Computed values

Crystal & System & Method & Remark & Result \\
\hline
silanol-terminated SiO2 (α-cristobalite, (101) face) with 4.9 single ≡Si–OH sites per nm² & C atom (in a molecule with no bond to the surface; bonded to H, 2 C and Mo; one of 12 alike) of intact adsorbed Mo(C6H6)2, θ = 0.61 nm⁻² & PBEsol ΔSCF on r2SCAN+rVV10 geometries & not checked against measurements & core-level C 1s binding-energy shift (relative to C bonded to H, 2 C and Mo in gaseous Mo(C6H6)2) 0.06 eV \\
hydroxylated monoclinic HfO2(-111), with 2.3 terminal OH and 2.3 bridging OH per nm² & C atom (bonded to 3 H and C; one of 12 alike) of intact adsorbed Hf(OtBu)4, coverage 0.57 per nm² & r2SCAN ΔSCF on r2SCAN+rVV10 geometries & not checked against measurements & core-level C 1s binding-energy shift (relative to C bonded to 3 H and C in gaseous Hf(OtBu)4) -0.59 eV; initial-state part of the C 1s shift (relative to C bonded to 3 H and C in gaseous Hf(OtBu)4) 0.50 eV; final-state (screening) part of the C 1s shift (relative to C bonded to 3 H and C in gaseous Hf(OtBu)4) -1.09 eV \\
Si(100)-2×1 surface saturated with H–Si–Si–NH2 dimers, all oriented the same way within a row & C atom (bonded to 3 H and Al; one of 2 alike) of intact adsorbed AlMe2(OiPr), θ = 0.85 nm⁻² & HSE06 ΔSCF on r2SCAN+rVV10 geometries & not checked against measurements & core-level C 1s binding-energy shift (relative to C bonded to 3 H and Al in gaseous AlMe2(OiPr)) -2.23 eV \\
amorphous Al2O3 surface with F at an areal density of 7.2 atoms/nm² & C atom (bonded to H, 2 C and Pt; one of 3 alike) of intact adsorbed Pt(MeCp)Me3, θ = 0.90 nm⁻² & r2SCAN ΔSCF on r2SCAN+rVV10 geometries & not checked against measurements; one small patch, and a learned potential made the glass; the surface is metastable, as it has a lower form & core-level C 1s binding-energy shift (relative to C bonded to H, 2 C and Pt in gaseous Pt(MeCp)Me3, a mean over 3 such atoms) 0.66 eV; initial-state part of the C 1s shift (relative to C bonded to H, 2 C and Pt in gaseous Pt(MeCp)Me3, a mean over 3 such atoms) 1.42 eV; final-state (screening) part of the C 1s shift (relative to C bonded to H, 2 C and Pt in gaseous Pt(MeCp)Me3, a mean over 3 such atoms) -0.76 eV \\
Ru(0001) surface with a 1/4 ML p(2×2) oxygen adlayer in hcp hollow sites & C atom (bonded to 2 H, N and C; C-N 1.49 Å, C-C 1.52 Å; one of 2 alike) of intact adsorbed SiH2(NEt2)2, θ = 0.57 nm⁻² & RPBE ΔSCF on r2SCAN+rVV10 geometries & not checked against measurements; partly dissociated, with a bond stretched by over 18%; at best metastable, as a reacted form is lower; a bond of the surface opens & core-level C 1s binding-energy shift (relative to C bonded to 2 H, N and C in gaseous SiH2(NEt2)2, after adding the adsorbate-free surface's work function) -0.25 eV \\